RPBE//rev-vdW-DF2 gives the dissociation of adsorbed SiHCl3 into adsorbed SiCl3 and adsorbed H on the Si-terminated (011) surface of PtSi (b < a < c setting) precovered with 15.8 Si per nm² (supercell area of 1.58 nm²) (remark: the saddle has no imaginary mode on a rigid slab; the search may have missed a lower arrangement of the layer) a transition-state energy referenced to the vapour-phase reactant of 1.32 eV. RPBE//rev-vdW-DF2 predicts that the reaction Ni(CH2CHCH2)(Cp)* → Ni(cyclo[CCHCHCHCH])(CH2CHCH2)* + H* on Ni-terminated δ-Ni2Si(100) (axes b < a < c) precovered with 4.8 I per nm² (1.05 nm² cell) (remark: the layer rearranges into a higher form than its reference, and a lower one may exist) has a transition-state energy referenced to the vapour-phase reactant of 3.56 eV. optB88-vdW//rev-vdW-DF2 gives the reaction Al(CH3)2Cl* → Al(CH3)Cl* + CH3* on Al-terminated γ-TiAl(110) precovered with 6.6 I per nm² (supercell area of 1.37 nm²) (remark: the same calculation in rev-vdW-DF2 missed its lab check on clean surfaces' barriers; the saddle has no imaginary mode on a rigid slab; the surface itself rearranges; the layer rearranges into a higher form than its reference, and a lower one may exist; may include a further rebuilding of the surface) a transition-state energy referenced to the vapour-phase reactant of 1.43 eV. rev-vdW-DF2 gives the reaction Ti(CH3)2Cp2* → Ti(CH3)2(Cp)* + (Cp)* on Si-terminated C54-TiSi2(111) precovered with 8.8 Si per nm² (supercell area of 1.82 nm²) (remark: this method missed its lab check on clean surfaces' barriers; the search may have missed a lower arrangement of the layer) a transition-state energy referenced to the vapour-phase reactant of 0.61 eV. optB88-vdW//rev-vdW-DF2 predicts that AlI3(ads) → AlI2(ads) + I(ads) on iPr-dad-precovered (1.2 nm⁻²) Al/Ni-terminated NiAl(110) (1.64 nm² cell, iPr-dad: 1,4-diisopropyl-1,4-diazabutadiene) (remark: the same calculation in rev-vdW-DF2 missed its lab check on clean surfaces' barriers; an earlier saddle may be higher) has a transition-state energy referenced to the vapour-phase reactant of -2.33 eV. RPBE//rev-vdW-DF2 gives the elementary step MoO2Cl2* → MoO2Cl* + Cl* on the Si termination of Mo3Si(110) at 17.7 nm⁻² Mo precoverage (supercell area of 1.35 nm²) a transition-state energy referenced to the vapour-phase reactant of -5.58 eV. RPBE//rev-vdW-DF2 gives the reaction Ir(C2H4)2(Cp)* → Ir(C2H4)(Cp)* + C2H4* on Ir(111) precovered with 7.4 O per nm² (1.61 nm² cell) (remark: the barrier may be far too high, as the path may not begin at the reactant's lowest pose; any barrier to entering the layer is left out; DFT didn't follow the whole path) a transition-state energy referenced to the vapour-phase reactant of 1.79 eV. RPBE//rev-vdW-DF2 predicts that the elementary step TaF5* → TaF4* + F* on the Si termination of TaSi2(10-12) at 17.7 nm⁻² Ta precoverage (supercell area of 1.53 nm²) (remark: the layer has a lower arrangement that the search missed; the surface itself rearranges; a lower path, on which other bonds change too, may exist) has a transition-state energy referenced to the vapour-phase reactant of -2.49 eV and a change in transition-state energy from the clean surface, with both energies relative to the gas of -3.19 eV. RPBE//rev-vdW-DF2 predicts that the reaction SiBr3Cl* → SiBr3* + Cl* on Si-terminated ZrSi2(021) (axes c < a < b) (remark: DFT didn't follow the whole path) has a transition-state energy referenced to the vapour-phase reactant of 0.86 eV. r2SCAN+rVV10//rev-vdW-DF2 predicts that the reaction (CH3)2NNH2* → N(CH3)2* + NH2* on Mo(110) precovered with 1.1 PhMe per nm² (supercell area of 1.75 nm²) (remark: the same calculation in rev-vdW-DF2 missed its lab check on clean surfaces' barriers; any barrier to entering the layer is left out) has a transition-state energy referenced to the vapour-phase reactant of -1.28 eV. optB88-vdW//rev-vdW-DF2 predicts that the reaction Rh(C2H4)2(Cp)* → Rh(C2H4)(Cp)* + C2H4* on Rh(111) precovered with 7.6 CO per nm² (supercell area of 1.57 nm²) (remark: the same calculation in rev-vdW-DF2 missed its lab check on clean surfaces' barriers; any barrier to entering the layer is left out) has a transition-state energy referenced to the vapour-phase reactant of 0.01 eV. RPBE//rev-vdW-DF2 gives the reaction AlH(CH3)2* → AlH(CH3)* + CH3* on Al-terminated θ-CuAl2(001) precovered with 3.8 (Cp) per nm² (supercell area of 1.83 nm²) (remark: the barrier may be far too high, as the path may not begin at the reactant's lowest pose; the saddle has no imaginary mode on a rigid slab; the surface itself rearranges; the layer rearranges into a higher form than its reference, and a lower one may exist; the search may have missed a lower arrangement of the layer) a transition-state energy referenced to the vapour-phase reactant of 1.88 eV. r2SCAN+rVV10//rev-vdW-DF2 gives the elementary step Ru(CO)5* → Ru(CO)4* + CO* on Ru(0001) at an H precoverage of 7.5 nm⁻² (supercell area of 1.59 nm²) (remark: the same calculation in rev-vdW-DF2 missed its lab check on clean surfaces' barriers) a transition-state energy referenced to the vapour-phase reactant of -4.84 eV and a change in transition-state energy from the clean surface, with both energies relative to the gas of 0.39 eV. optB88-vdW//rev-vdW-DF2 predicts that the dissociation step *Co(CH2CHCH2)(CO)3 → *Co(CH2CHCH2)(CO)2 + *CO on the (0001) facet of Co (remark: the same calculation in rev-vdW-DF2 missed its lab check; it probably has a faster way to split; the saddle is mainly another motion than the bond's breaking) has a transition-state energy referenced to the vapour-phase reactant of -2.33 eV. RPBE//rev-vdW-DF2 gives the dissociation of CoH(PF3)4* into Co(PF3)4* and H* on the Si-terminated CoSi2(111) surface precovered with 6.1 Si atoms/nm² (supercell area of 1.49 nm²) (remark: the barrier may be too low, as DFT didn't follow the whole path) a transition-state energy referenced to the vapour-phase reactant of 0.89 eV. RPBE//rev-vdW-DF2 gives the elementary step SiHCl3* → SiHCl2* + Cl* on the Si termination of NbSi2(10-12) at 16.3 nm⁻² F precoverage (supercell area of 1.53 nm²) (remark: the layer has a lower arrangement that the search missed; the barrier may be too high, as the path starts above the reactants' lowest state; the surface itself rearranges; the layer rearranges into a higher form than its reference, and a lower one may exist; may include a further rebuilding of the surface) a transition-state energy referenced to the vapour-phase reactant of 5.76 eV.